PBEsol ΔSCF on r2SCAN+rVV10 geometries predicts that an O atom (bonded to Mo; accepting an H bond from N; one of 2 alike) of intact adsorbed MoO2Cl2 on aminated monoclinic HfO2(001) slab with 3.8 NH2 and 3.8 OH per nm², both in bridge sites (areal coverage of 0.95 per square nanometer) (remark: not checked against measurements; the surface is metastable, as it has a lower form) has an O 1s binding energy shift relative to O bonded to Mo in gas-phase MoO2Cl2 of -3.11 eV. r2SCAN ΔSCF on HSE06 geometries predicts that an O atom (bonded to 1 P at 1.61 Å and 1 Si at 1.63 Å with an angle of 152°; bonded to the added P; 1.8 Å into the amorphous SiO2 from the interface) at a Si dangling bond (backed by two O and one Si) with P in place of the Si (charge 0; 1.5 Å into the amorphous SiO2 from the interface) in a stack of SiO2/Si0.75Ge0.25(110) system with the in-plane lattice parameter fixed to that of Si (remark: atoms' shifts narrowly missed their lab check; one small model of the interface) has an oxygen 1s binding energy minus its average over the interior of the amorphous SiO2 lacking the defect of -0.57 eV. HSE06 ΔSCF on r2SCAN geometries gives a hydroxyl's O at an O vacancy holding two H (charge +2) in amorphous In-Ga-Zn-O (In:Ga:Zn = 2:3:1) (remark: a learned potential made the glass; without the cell's charged background, about 0.2 eV higher per unit of positive charge; some sites include a lasting rearrangement of the glass) a mean O 1s binding energy of 8 sites minus that of all O atoms in the defect-free film of 1.56 eV, an O 1s core-level shift (CLS) from the mean O 1s BE of the defect-free film, minimum across 8 sites of 1.33 eV and a ΔBE(O 1s) relative to the O mean in the defect-free film (max of 8 sites) of 2.42 eV. PBEsol ΔSCF on r2SCAN geometries predicts that the aluminum–aluminum complex (Al_Zr–Al_Zr) in m-zirconia (charge -2, atom: O with 1 Al at 1.92 Å and 2 Zr at 2.13 to 2.16 Å, 1.9 Å from the defect) (remark: such values missed their lab check) has an O 1s XPS chemical shift vs. the equivalent site in the defect-free crystal of -0.85 eV and an O 1s core-level shift with respect to the site-averaged pristine bulk value of -0.63 eV.